Computed values

Q: What does DFT-PBE give for Sn5HfN8 (#216) (remark: doubtful)?
A: The direction-averaged hole mass mh (harmonic mean) is 0.922 m0.

Q: What does DFT (r2SCAN) give for TiHfZrSr3O9 (#38) (+1.5% biaxial strain in the (100) plane, other dimensions held)?
A: The direction-averaged hole mass mh (harmonic mean) is 1.458 m0, the energy relative to the unstrained structure is 7.073 meV per atom and the avg. in-plane stress (+ = tension) is 5.763 GPa.

Q: What does DFT-PBE give for W2S3Te (Pmc21) (-3.6% uniaxial strain along [100], other dimensions held)?
A: The direction-averaged hole mass mh (harmonic mean) is 1.083 m0.

Q: What does DFT-PBEsol give for Au2Rb5CsGe8 (#25) (-1.6% biaxial strain in the (001) plane)?
A: The direction-averaged hole mass mh (harmonic mean) is 0.471 m0, the energy relative to the unstrained structure is 2.353 meV per atom and the avg. in-plane stress (+ = tension) is -0.661 GPa.